Simulation summary

3R-TaS₂ | optB86b-vdW | barrier height for layer gliding: 1.50 meV/Å² | sliding barrier ΔE_slide (larger value if there are two inequivalent gaps): 1.50 meV/Å²
SiS₂ in P4₂/nmc | r2SCAN+rVV10 | barrier height for layer gliding: 3.97 meV/Å² | sliding barrier ΔE_slide (larger value if there are two inequivalent gaps): 3.97 meV/Å²